Relaxed structures from a DFT study of interstitial He at the 30° Shockley partial in Si (Fd-3m)

They can include metastable forms and reference structures, such as a clean host or a free molecule. Learned potentials proposed many of the starting structures, and made any amorphous part.

The defect in the dipole's cell (HeSi576, charge -2), relaxed in r2SCAN:
577
Lattice="20.5541 -18.8822 0.9265 19.5229 18.8822 -0.7957 0 0 15.3992" pbc="T T T"
Si 11.986 9.03 -0.321
Si 27.563 9.823 -0.265
Si 16.491 5.889 -0.159
Si 25.374 6.672 -0.185
Si 25.357 9.02 -0.189
Si 14.226 9.813 -0.207
Si 14.251 12.181 -0.184
Si 21.01 2.741 -0.057
Si 16.545 3.533 -0.091
Si 23.217 3.532 -0.084
Si 23.163 5.884 -0.136
Si 18.716 6.669 -0.132
Si 18.698 9.026 -0.145
Si 20.923 9.807 -0.14
Si 20.934 12.164 -0.108
Si 23.154 12.949 -0.132
Si 16.494 12.955 -0.118
Si 23.191 15.305 -0.062
Si 16.554 15.315 -0.041
Si 18.797 16.108 -0.015
Si 12.382 -0.414 0.149
Si 18.912 -0.399 0.081
Si 14.553 0.388 0.075
Si 21.116 0.388 0.056
Si 19.052 -2.752 0.186
Si 12.428 -2.781 0.276
Si 25.755 -2.743 0.251
Si 28.085 -6.658 0.402
Si 10.288 -6.035 0.441
Si 10.287 -3.726 0.443
Si 30.32 -3.443 0.438
Si 30.32 -5.832 0.503
Si 8.047 -6.727 0.558
Si 5.877 -2.775 0.676
Si 32.6 -2.715 0.843
Si 5.954 -0.394 0.855
Si 3.789 0.408 0.946
Si 39.547 -0.406 1.071
Si 37.356 0.399 1.123
Si 4.067 2.764 1.169
Si 32.862 -0.373 1.335
Si 6.335 3.529 1.25
Si 6.38 5.894 1.325
Si 33.112 3.607 1.435
Si 33.133 5.947 1.482
Si 8.628 6.65 1.519
Si 30.905 2.868 1.65
Si 28.695 6.714 1.603
Si 28.686 9.053 1.63
Si 10.873 9.844 1.578
Si 9.189 -0.624 1.724
Si 10.949 2.693 1.68
Si 13.13 5.879 1.677
Si 26.498 5.897 1.727
Si 15.349 9.032 1.73
Si 24.247 9.8 1.746
Si 24.34 2.746 1.839
Si 13.172 3.517 1.761
Si 26.539 3.544 1.774
Si 19.833 5.882 1.801
Si 15.36 6.67 1.752
Si 22.05 6.666 1.79
Si 22.03 9.018 1.781
Si 17.582 9.811 1.777
Si 24.251 12.148 1.775
Si 17.6 12.171 1.809
Si 19.831 12.954 1.827
Si 28.838 -0.371 1.925
Si 24.471 0.393 1.928
Si 17.672 2.744 1.856
Si 19.888 3.528 1.858
Si 19.884 15.311 1.902
Si 22.11 16.107 1.887
Si 15.598 -0.402 2.046
Si 22.267 -0.4 1.971
Si 11.249 0.368 2.046
Si 17.802 0.392 2.004
Si 17.963 -16.114 2.1
Si 20.19 -15.319 2.084
Si 20.18 -3.536 2.119
Si 15.73 -2.755 2.138
Si 22.397 -2.752 2.121
Si 20.241 -12.962 2.157
Si 15.822 -12.157 2.209
Si 22.472 -12.179 2.175
Si 15.824 -9.809 2.236
Si 22.49 -9.819 2.205
Si 18.041 -9.027 2.201
Si 18.02 -6.674 2.189
Si 24.711 -6.677 2.228
Si 20.237 -5.89 2.179
Si 13.532 -3.555 2.202
Si 26.899 -3.523 2.215
Si 24.723 -9.04 2.251
Si 13.574 -5.908 2.251
Si 26.941 -5.886 2.302
Si 9.172 -2.885 2.335
Si 29.123 -2.699 2.296
Si 30.905 0.612 2.288
Si 29.199 -9.85 2.402
Si 11.386 -9.065 2.351
Si 11.377 -6.726 2.377
Si 31.444 -6.656 2.461
Si 6.94 -5.957 2.502
Si 6.962 -3.618 2.551
Si 33.695 -5.904 2.661
Si 33.744 -3.54 2.744
Si 7.258 0.363 2.704
Si 36.012 -2.772 2.821
Si 2.716 -0.406 2.864
Si 0.526 0.399 2.916
Si 36.303 -0.419 3.051
Si 34.147 0.391 3.167
Si 7.48 2.705 3.158
Si 34.201 2.773 3.315
Si 32.025 6.717 3.425
Si 9.751 3.434 3.539
Si 29.786 3.715 3.537
Si 9.752 5.825 3.477
Si 29.784 6.024 3.54
Si 11.987 9.031 3.53
Si 11.986 6.651 3.576
Si 14.225 9.816 3.646
Si 27.578 9.809 3.583
Si 14.313 2.734 3.726
Si 27.644 2.772 3.701
Si 16.486 5.885 3.692
Si 23.173 5.884 3.712
Si 18.712 6.667 3.718
Si 25.384 6.675 3.661
Si 18.698 9.025 3.704
Si 25.363 9.025 3.659
Si 20.922 9.809 3.709
Si 14.247 12.184 3.673
Si 20.939 12.166 3.74
Si 16.489 12.956 3.738
Si 23.163 12.951 3.715
Si 27.693 0.406 3.818
Si 21.017 2.743 3.791
Si 16.537 3.527 3.761
Si 23.225 3.531 3.763
Si 16.545 15.315 3.82
Si 23.213 15.308 3.783
Si 18.786 16.107 3.843
Si 18.952 -0.396 3.919
Si 25.52 -0.396 3.898
Si 21.156 0.391 3.894
Si 21.276 -16.115 4.001
Si 16.885 -15.31 4.05
Si 23.52 -15.322 4.028
Si 19.06 -2.75 4.034
Si 14.442 0.385 3.954
Si 16.92 -12.955 4.117
Si 23.579 -12.962 4.103
Si 19.14 -12.171 4.092
Si 19.149 -9.815 4.122
Si 21.373 -9.033 4.127
Si 21.355 -6.677 4.112
Si 16.907 -5.893 4.115
Si 23.58 -5.897 4.138
Si 16.852 -3.541 4.061
Si 23.525 -3.54 4.067
Si 12.42 -2.776 4.132
Si 25.744 -2.742 4.104
Si 12.231 -0.431 4.054
Si 25.821 -12.188 4.168
Si 12.508 -9.833 4.248
Si 25.846 -9.82 4.189
Si 14.715 -9.029 4.171
Si 14.697 -6.681 4.164
Si 28.085 -9.036 4.301
Si 28.09 -6.657 4.252
Si 10.245 -5.915 4.298
Si 30.328 -5.837 4.349
Si 10.228 -3.554 4.308
Si 30.338 -3.449 4.283
Si 8.045 -6.726 4.409
Si 5.917 -2.794 4.519
Si 6.133 -0.431 4.643
Si 32.622 -2.73 4.661
Si 30.93 0.616 4.729
Si 3.925 0.391 4.751
Si 32.981 -0.4 5.045
Si 39.499 -0.408 4.965
Si 37.309 0.397 5.032
Si 4.085 2.755 5.008
Si 6.349 3.518 5.084
Si 6.388 5.887 5.166
Si 33.129 3.618 5.257
Si 33.138 5.954 5.328
Si 30.927 2.87 5.372
Si 8.633 6.649 5.364
Si 10.872 9.845 5.429
Si 10.922 2.678 5.546
Si 13.121 5.869 5.53
Si 28.69 6.723 5.501
Si 28.685 9.059 5.504
Si 13.156 3.502 5.615
Si 26.531 3.55 5.625
Si 19.835 5.883 5.647
Si 26.491 5.902 5.584
Si 15.354 6.662 5.602
Si 22.052 6.666 5.636
Si 15.348 9.025 5.58
Si 22.029 9.018 5.629
Si 17.582 9.806 5.627
Si 24.246 9.798 5.594
Si 24.246 12.146 5.628
Si 28.971 -0.356 5.676
Si 17.676 2.745 5.701
Si 24.333 2.748 5.696
Si 19.891 3.529 5.705
Si 17.605 12.166 5.657
Si 19.835 12.952 5.674
Si 19.892 15.31 5.746
Si 22.121 16.107 5.728
Si 22.243 -0.401 5.848
Si 17.823 0.393 5.824
Si 24.438 0.395 5.819
Si 20.184 -15.317 5.942
Si 15.629 -0.403 5.851
Si 17.956 -16.114 5.96
Si 20.239 -12.96 6.011
Si 22.469 -12.173 6.028
Si 18.018 -6.673 6.043
Si 20.235 -5.891 6.031
Si 13.538 -3.558 6.05
Si 20.177 -3.537 5.971
Si 15.735 -2.756 5.979
Si 22.393 -2.753 5.974
Si 11.096 0.348 5.996
Si 15.826 -12.153 6.055
Si 15.825 -9.805 6.086
Si 22.491 -9.814 6.055
Si 18.042 -9.025 6.052
Si 24.724 -9.033 6.103
Si 24.717 -6.67 6.077
Si 13.579 -5.91 6.094
Si 26.95 -5.876 6.149
Si 26.914 -3.509 6.061
Si 29.149 -2.685 6.13
Si 11.386 -9.067 6.176
Si 11.38 -6.731 6.178
Si 29.2 -9.851 6.251
Si 31.439 -6.655 6.316
Si 9.145 -2.873 6.313
Si 6.934 -5.96 6.356
Si 6.944 -3.623 6.43
Si 33.684 -5.895 6.518
Si 33.724 -3.527 6.604
Si 35.988 -2.763 6.678
Si 2.78 -0.406 6.664
Si 0.588 0.398 6.73
Si 7.094 0.392 6.658
Si 36.153 -0.399 6.939
Si 9.146 -0.62 6.969
Si 7.451 2.723 7.028
Si 33.946 0.422 7.053
Si 34.156 2.786 7.168
Si 9.745 5.831 7.33
Si 32.026 6.719 7.274
Si 9.735 3.443 7.395
Si 29.84 3.552 7.371
Si 29.824 5.911 7.383
Si 11.982 6.651 7.427
Si 11.987 9.03 7.379
Si 27.563 9.824 7.434
Si 27.648 2.769 7.542
Si 16.491 5.889 7.541
Si 25.372 6.674 7.513
Si 25.356 9.022 7.51
Si 14.225 9.813 7.493
Si 14.251 12.181 7.517
Si 27.832 0.423 7.611
Si 14.326 2.735 7.571
Si 21.008 2.742 7.642
Si 16.545 3.533 7.609
Si 23.215 3.533 7.614
Si 23.162 5.885 7.563
Si 18.716 6.669 7.568
Si 18.699 9.025 7.555
Si 20.923 9.807 7.56
Si 20.934 12.164 7.592
Si 23.155 12.948 7.568
Si 16.494 12.955 7.582
Si 23.192 15.304 7.638
Si 25.621 -0.393 7.718
Si 16.553 15.314 7.659
Si 18.797 16.107 7.685
Si 21.291 -16.115 7.845
Si 12.382 -0.414 7.848
Si 18.91 -0.399 7.778
Si 14.553 0.389 7.774
Si 21.112 0.388 7.752
Si 16.861 -15.316 7.903
Si 23.532 -15.324 7.869
Si 23.585 -12.964 7.947
Si 19.133 -12.174 7.944
Si 16.844 -3.539 7.913
Si 23.531 -3.535 7.915
Si 19.051 -2.751 7.885
Si 25.756 -2.741 7.949
Si 16.91 -12.958 7.968
Si 25.827 -12.194 8.012
Si 19.149 -9.816 7.972
Si 25.848 -9.824 8.037
Si 14.708 -9.033 8.021
Si 21.373 -9.032 7.977
Si 14.686 -6.684 8.017
Si 21.358 -6.675 7.961
Si 16.897 -5.893 7.967
Si 23.584 -5.892 7.987
Si 12.428 -2.78 7.975
Si 12.493 -9.817 8.098
Si 28.085 -9.038 8.15
Si 28.085 -6.658 8.102
Si 10.288 -6.035 8.14
Si 10.287 -3.726 8.143
Si 30.32 -3.441 8.139
Si 30.319 -5.832 8.203
Si 8.047 -6.726 8.258
Si 5.877 -2.776 8.376
Si 32.59 -2.712 8.529
Si 5.955 -0.395 8.556
Si 3.791 0.408 8.648
Si 39.549 -0.407 8.773
Si 37.357 0.398 8.826
Si 4.067 2.763 8.869
Si 32.817 -0.372 8.986
Si 6.336 3.529 8.95
Si 6.38 5.894 9.025
Si 33.109 3.611 9.133
Si 33.131 5.949 9.181
Si 8.628 6.65 9.219
Si 30.897 2.883 9.341
Si 28.693 6.719 9.304
Si 28.685 9.057 9.331
Si 10.873 9.843 9.278
Si 9.19 -0.625 9.424
Si 10.95 2.693 9.38
Si 13.13 5.879 9.377
Si 26.494 5.902 9.426
Si 15.349 9.033 9.43
Si 24.247 9.8 9.446
Si 24.335 2.748 9.537
Si 13.172 3.517 9.461
Si 26.533 3.55 9.47
Si 19.833 5.882 9.5
Si 15.36 6.67 9.452
Si 22.05 6.666 9.49
Si 22.03 9.018 9.481
Si 17.582 9.811 9.477
Si 24.251 12.148 9.475
Si 17.6 12.171 9.509
Si 19.831 12.954 9.527
Si 28.817 -0.375 9.613
Si 24.457 0.395 9.621
Si 17.672 2.744 9.555
Si 19.888 3.528 9.558
Si 19.883 15.311 9.602
Si 22.11 16.106 9.587
Si 15.598 -0.402 9.745
Si 22.257 -0.4 9.667
Si 11.25 0.368 9.746
Si 17.802 0.392 9.703
Si 17.963 -16.115 9.799
Si 20.19 -15.319 9.784
Si 20.179 -3.537 9.818
Si 15.73 -2.755 9.837
Si 22.394 -2.752 9.819
Si 20.241 -12.962 9.857
Si 15.821 -12.157 9.908
Si 22.472 -12.179 9.874
Si 15.824 -9.808 9.935
Si 22.49 -9.819 9.904
Si 18.04 -9.027 9.9
Si 18.019 -6.674 9.888
Si 24.71 -6.678 9.927
Si 20.236 -5.891 9.878
Si 13.532 -3.555 9.901
Si 26.896 -3.524 9.914
Si 30.877 0.621 9.938
Si 24.722 -9.04 9.951
Si 13.574 -5.907 9.951
Si 26.94 -5.886 10.001
Si 9.172 -2.885 10.035
Si 29.119 -2.699 9.995
Si 29.199 -9.85 10.102
Si 11.385 -9.064 10.051
Si 11.377 -6.726 10.077
Si 31.443 -6.658 10.16
Si 6.941 -5.957 10.203
Si 6.963 -3.619 10.251
Si 33.691 -5.901 10.359
Si 33.734 -3.535 10.438
Si 7.259 0.363 10.405
Si 36.005 -2.771 10.518
Si 2.717 -0.407 10.565
Si 0.526 0.399 10.617
Si 36.281 -0.416 10.743
Si 34.115 0.385 10.839
Si 7.481 2.705 10.858
Si 34.194 2.767 11.009
Si 32.023 6.716 11.125
Si 9.751 3.434 11.239
Si 29.781 3.717 11.235
Si 9.752 5.825 11.176
Si 29.781 6.026 11.24
Si 11.986 9.031 11.23
Si 11.986 6.651 11.276
Si 14.224 9.818 11.345
Si 27.578 9.809 11.285
Si 14.313 2.734 11.425
Si 27.636 2.778 11.394
Si 16.486 5.885 11.392
Si 23.172 5.884 11.412
Si 18.712 6.667 11.418
Si 25.384 6.676 11.362
Si 18.698 9.024 11.404
Si 25.362 9.025 11.36
Si 20.923 9.808 11.409
Si 14.244 12.188 11.372
Si 20.939 12.166 11.44
Si 16.488 12.957 11.437
Si 23.163 12.95 11.415
Si 27.658 0.413 11.491
Si 21.017 2.743 11.491
Si 16.537 3.527 11.461
Si 23.224 3.531 11.463
Si 16.541 15.317 11.518
Si 23.213 15.308 11.483
Si 18.783 16.107 11.541
Si 18.952 -0.397 11.62
Si 25.496 -0.399 11.59
Si 21.155 0.39 11.595
Si 21.276 -16.115 11.701
Si 16.879 -15.314 11.747
Si 23.519 -15.322 11.727
Si 19.059 -2.75 11.734
Si 14.443 0.385 11.654
Si 16.917 -12.958 11.816
Si 23.578 -12.963 11.802
Si 19.137 -12.173 11.791
Si 19.148 -9.816 11.822
Si 21.372 -9.035 11.826
Si 21.353 -6.678 11.811
Si 16.907 -5.893 11.815
Si 23.578 -5.898 11.837
Si 16.852 -3.541 11.761
Si 23.52 -3.542 11.766
Si 12.421 -2.776 11.832
Si 25.737 -2.743 11.8
Si 12.231 -0.431 11.754
Si 25.821 -12.189 11.867
Si 12.508 -9.834 11.948
Si 25.845 -9.821 11.889
Si 14.714 -9.03 11.87
Si 14.696 -6.681 11.864
Si 28.084 -9.038 12
Si 28.088 -6.659 11.951
Si 10.245 -5.915 11.998
Si 30.326 -5.839 12.048
Si 10.229 -3.553 12.008
Si 30.333 -3.452 11.981
Si 8.045 -6.726 12.11
Si 5.917 -2.794 12.218
Si 6.133 -0.432 12.343
Si 32.617 -2.729 12.361
Si 30.903 0.608 12.378
Si 3.925 0.391 12.45
Si 32.961 -0.395 12.731
Si 39.489 -0.407 12.661
Si 37.296 0.397 12.726
Si 4.086 2.755 12.708
Si 6.349 3.518 12.783
Si 6.388 5.887 12.866
Si 33.123 3.609 12.955
Si 33.136 5.947 13.026
Si 30.921 2.855 13.063
Si 8.633 6.649 13.064
Si 10.872 9.845 13.129
Si 10.922 2.678 13.246
Si 13.121 5.869 13.229
Si 28.692 6.719 13.204
Si 28.685 9.057 13.206
Si 28.927 -0.357 13.326
Si 13.156 3.502 13.315
Si 26.531 3.549 13.326
Si 19.835 5.883 13.348
Si 26.492 5.901 13.285
Si 15.354 6.663 13.302
Si 22.052 6.665 13.336
Si 15.347 9.026 13.278
Si 22.03 9.017 13.329
Si 17.581 9.807 13.326
Si 24.246 9.797 13.295
Si 24.246 12.146 13.328
Si 17.676 2.745 13.402
Si 24.333 2.748 13.397
Si 19.892 3.529 13.405
Si 17.604 12.166 13.355
Si 19.835 12.953 13.373
Si 19.891 15.31 13.444
Si 22.12 16.107 13.426
Si 22.243 -0.401 13.55
Si 17.825 0.393 13.525
Si 24.438 0.394 13.523
Si 20.181 -15.319 13.64
Si 15.63 -0.403 13.551
Si 17.952 -16.115 13.658
Si 20.237 -12.961 13.71
Si 22.467 -12.175 13.727
Si 18.018 -6.674 13.742
Si 20.235 -5.892 13.731
Si 13.539 -3.558 13.75
Si 20.177 -3.538 13.671
Si 15.736 -2.756 13.679
Si 22.392 -2.753 13.674
Si 11.096 0.348 13.695
Si 15.823 -12.157 13.754
Si 15.824 -9.808 13.786
Si 22.489 -9.816 13.755
Si 18.04 -9.027 13.752
Si 24.723 -9.035 13.802
Si 24.714 -6.673 13.776
Si 13.579 -5.91 13.793
Si 26.947 -5.879 13.847
Si 26.903 -3.514 13.757
Si 29.132 -2.689 13.819
Si 11.386 -9.068 13.877
Si 11.381 -6.731 13.878
Si 29.199 -9.851 13.95
Si 31.439 -6.655 14.015
Si 9.145 -2.873 14.013
Si 6.934 -5.96 14.057
Si 6.944 -3.623 14.13
Si 33.683 -5.893 14.218
Si 33.723 -3.524 14.306
Si 35.987 -2.762 14.377
Si 2.777 -0.405 14.361
Si 0.584 0.399 14.426
Si 7.094 0.393 14.358
Si 36.145 -0.398 14.635
Si 9.146 -0.62 14.668
Si 7.451 2.723 14.728
Si 33.936 0.419 14.757
Si 34.155 2.782 14.867
He 30.927 -0.603 15.005
Si 9.745 5.831 15.03
Si 32.027 6.714 14.974
Si 9.735 3.443 15.095
Si 29.845 3.535 15.074
Si 29.828 5.899 15.083
Si 11.982 6.651 15.127
Si 27.65 2.764 15.242
Si 27.843 0.418 15.307
Si 14.326 2.735 15.271
Si 25.63 -0.394 15.42
Si 21.29 -16.115 15.544
Si 16.858 -15.317 15.602
Si 23.531 -15.324 15.568
Si 23.584 -12.965 15.646
Si 19.132 -12.174 15.643
Si 16.844 -3.54 15.613
Si 23.531 -3.535 15.615
Si 16.908 -12.96 15.667
Si 25.827 -12.194 15.712
Si 19.148 -9.817 15.672
Si 25.848 -9.825 15.736
Si 14.708 -9.035 15.721
Si 21.373 -9.033 15.677
Si 14.686 -6.685 15.717
Si 21.358 -6.676 15.661
Si 16.897 -5.893 15.666
Si 23.584 -5.893 15.686
Si 12.493 -9.82 15.798
Si 28.085 -9.038 15.849
